With LDA, we obtain for Ta2Co2Al (P4/mbm) a density of states within about 0.2 eV of the Fermi level of 0.616 states/eV per atom.

Calculations on SrRuIrSi2 (100) (I-4m2, No. 119) (12.5-Å-thick slab) with MVS yield a density of states within about 0.2 eV of the Fermi level of 0.464 states/eV per atom.

With GAM, we obtain for SrPdIn (10-10) (P-62m, No. 189) (13.0-Å-thick slab) (remark: doubtful) a density of states within about 0.2 eV of the Fermi level of 0.613 states/eV per atom.

With r2SCAN, we obtain for the (101) surface of Nb4NiP (P4/mcc) (5.8 Å film) a density of states within about 0.2 eV of the Fermi level of 1.089 states/eV per atom.